Computed values

compound	space group	system	method	one-dimensional root-mean-square displacement of oxygen at 0 K (HSE06) [Å]	one-dimensional root-mean-square displacement of oxygen at 298 K (HSE06) [Å]
trigonal Li9O4	No. 162	element: O	harmonic phonons in HSE06 (as a correction to r2SCAN's)	0.0562	0.076